Simulation summary

An In atom (bonded to 5 O at 2.07 to 2.36 Å) in amorphous InGaZnO4 of low density (5.24 g/cm³) (defect-free, quenched sample 5) was studied in r2SCAN with semicore states (remark: such values missed their lab check, which had only other elements; a learned potential made the glass), where its quadrupole coupling C_Q of ¹¹⁵In equals -176 MHz.